First-principles data

Q: What does r2SCAN + Boltzmann transport with a constant mean free path give for YCoSi2 in Cmcm (r2SCAN structure, axes c < a < b) (remark: this method missed its lab check; so anisotropic that a polycrystal's value can lie far from the mean)?
A: The ordinary weak-field Hall coefficient at 295 K (negative if electron-like) (field along a) is 2.60 ×10⁻¹⁰ m³/C, the ordinary weak-field Hall coefficient at 295 K (negative if electron-like) (field along b) is 0.674 ×10⁻¹⁰ m³/C, the ordinary weak-field Hall coefficient at 295 K (negative if electron-like) (field along c) is 1.83 ×10⁻¹⁰ m³/C and the ordinary weak-field Hall coefficient at 295 K (negative if electron-like) (averaged over directions) is 1.70 ×10⁻¹⁰ m³/C.